Simulation summary

formula & observed & theory & remark & valence offset (film less substrate) [eV] & conduction offset (film less substrate) [eV] \\
\hline
ZnRh$_2$O$_4$ (100) (Fd$\bar{3}$m)/SrHCl (001) (P4/nmm) junction & - & r2SCAN+rVV10 with HSE06 band edges & - & 0.341 & -1.77 \\
InGaP$_2$ (100) (P$\bar{4}$m2) [zincblende (110)]/Rb$_2$Se (111) (Fm$\bar{3}$m) junction, coincidence cell 3 & - & r2SCAN+rVV10 with HSE06 band edges & - & 0.0986 & -0.752 \\
Ga$_2$O$_3$ (0001) (R$\bar{3}$c)/TeO$_2$ (101) (P4$_1$2$_1$2) junction & - & r2SCAN+rVV10 with HSE06 band edges & - & 0.179 & 0.688 \\
Th$_2$N$_2$Te (102) (I4/mmm)/SrTiO$_3$ (100) (Pm$\bar{3}$m) junction & - & r2SCAN+rVV10 with HSE06 band edges & - & 2.50 & 1.22 \\
BaSb$_2$O$_6$ (10$\bar{1}$1) (P$\bar{3}$1m)/SrO (100) (Fm$\bar{3}$m) junction & - & r2SCAN+rVV10 with HSE06 band edges & - & -1.42 & -1.33 \\
Xe (111) (Fm$\bar{3}$m)/BaAgP (11$\bar{2}$0) (P6$_3$/mmc) junction, coincidence cell 3 & - & r2SCAN+rVV10 with HSE06 band edges & - & -4.89 & 1.35 \\
SnF$_3$ (100) (Fm$\bar{3}$m)/Ge (100) (Fd$\bar{3}$m) junction & - & r2SCAN+rVV10 with HSE06 band edges & - & -2.67 & 0.633 \\
BaCu$_2$S$_2$ (100) (Pnma)/TiO$_2$ (101) (I4$_1$/amd) junction & - & r2SCAN+rVV10 with HSE06 band edges & - & 3.11 & 1.55 \\
CdS (110) (F$\bar{4}$3m)/CdTe (110) (F$\bar{4}$3m) junction & the interface of CdTe with CdS: valence band offset = 0.94 eV (in size), conduction band offset = 0.03 eV (CdTe's edge is the higher, approximate, actual solar-cell interface) & r2SCAN+rVV10 with HSE06 band edges & - & -0.715 & 0.103 \\
NaLuS$_2$ (0001) (R$\bar{3}$m)/Ag$_2$GeS$_3$ (010) (Cmc2$_1$) junction & - & r2SCAN+rVV10 with HSE06 band edges & - & -0.524 & 1.10 \\
Ca$_3$BiN (100) (Pm$\bar{3}$m)/Al$_2$O$_3$ (01$\bar{1}$2) (R$\bar{3}$c) junction & - & r2SCAN+rVV10 with HSE06 band edges & - & 4.91 & -2.58 \\
F-43m ZnTe(110) on Fm-3m Cs2SnCl6(110) & - & r2SCAN+rVV10 with HSE06 band edges & - & 2.82 & 0.934 \\
Fm-3m SrO(100) on Pbam Bi2Al4O9(001) & - & r2SCAN+rVV10 with HSE06 band edges & - & 0.0139 & 0.929 \\
BiInO$_3$ (010) (Pna2$_1$)/MgB$_7$ (010) (Imma) junction & - & r2SCAN+rVV10 with HSE06 band edges & - & -2.31 & -0.623 \\
MgS (100) (Fm$\bar{3}$m)/SrTiO$_3$ (100) (Pm$\bar{3}$m) junction & - & r2SCAN+rVV10 with HSE06 band edges & - & 1.62 & 2.12 \\
AlN (11$\bar{2}$0) (P6$_3$mc)/Si (110) (Fd$\bar{3}$m) junction & the interface of Si with AlN: valence band offset = 2.8 eV (in size, film, XPS), conduction band offset = 2.3 eV (AlN's edge is the higher, film, evaluated from XPS band alignment) & r2SCAN+rVV10 with HSE06 band edges & - & -2.83 & 1.70 \\
ZnTe (110) (F$\bar{4}$3m)/LaAlO$_3$ (110) (Pm$\bar{3}$m) junction & - & r2SCAN+rVV10 with HSE06 band edges & - & 2.54 & -0.292 \\
K2PtCl6(111) on top of hexagonal MoTe2(0001) & - & r2SCAN+rVV10 with HSE06 band edges & - & -2.26 & -0.540 \\
Cmc21 Ag2GeS3(100) on P21/c HfO2(11-1) & - & r2SCAN+rVV10 with HSE06 band edges & - & 2.21 & -1.84 \\
MgAl$_2$Se$_4$ (0001) (R$\bar{3}$m)/RbTbSe$_2$ (10$\bar{1}$4) (R$\bar{3}$m) junction & - & r2SCAN+rVV10 with HSE06 band edges & 4f levels left out & -0.546 & -1.13 \\
ZrO$_2$ (101) (P4$_2$/nmc)/MoS$_2$ (0001) (R3m) junction & - & r2SCAN+rVV10 with HSE06 band edges & - & -2.44 & 1.84 \\
I4/mmm BaO2(110) on R-3c Al2O3(01-12) & - & r2SCAN+rVV10 with HSE06 band edges & - & 1.24 & -3.10 \\
Ca$_2$SnO$_4$ (010) (Pbam)/MgAl$_2$O$_4$ (111) (Fd$\bar{3}$m) junction & - & r2SCAN+rVV10 with HSE06 band edges & - & 1.13 & -1.66 \\
SiO$_2$ (001) (I$\bar{4}$2d)/SnO$_2$ (100) (P4$_2$/mnm) junction & - & r2SCAN+rVV10 with HSE06 band edges & - & -0.475 & 4.50 \\
SrTiO$_3$ (100) (Pm$\bar{3}$m)/SrHfO$_3$ (010) (Pnma) junction & - & r2SCAN+rVV10 with HSE06 band edges & - & 0.473 & -1.93 \\
InGaP$_2$ (100) (P$\bar{4}$m2) [zincblende (110)]/BaSnO$_3$ (110) (Pm$\bar{3}$m) junction & - & r2SCAN+rVV10 with HSE06 band edges & - & 2.93 & 2.13 \\
SrIn$_2$P$_2$ (10$\bar{1}$0) (P6$_3$/mmc)/BaTiO$_3$ (210) (P4mm) junction & - & r2SCAN+rVV10 with HSE06 band edges & - & 3.46 & 1.18 \\
La$_2$O$_3$ (110) (Ia$\bar{3}$)/CdSiAs$_2$ (110) (I$\bar{4}$2d) junction & - & r2SCAN+rVV10 with HSE06 band edges & - & -2.68 & 0.781 \\
Lu$_2$Sn$_2$O$_7$ (110) (Fd$\bar{3}$m)/Sr$_2$SnS$_4$ (100) (Ama2) junction & - & r2SCAN+rVV10 with HSE06 band edges & - & -1.90 & -1.04 \\
GeTe (110) (Fm$\bar{3}$m)/ScPO$_4$ (100) (I4$_1$/amd) junction & - & r2SCAN+rVV10 with HSE06 band edges & - & 4.45 & -1.97 \\
Rb$_2$Se (110) (Fm$\bar{3}$m)/GaAs (110) (F$\bar{4}$3m) junction & - & r2SCAN+rVV10 with HSE06 band edges & - & -1.61 & -0.285 \\
Pnma MoO3(100) on F-43m InAs(100) & - & r2SCAN+rVV10 with HSE06 band edges & - & -2.69 & 0.223 \\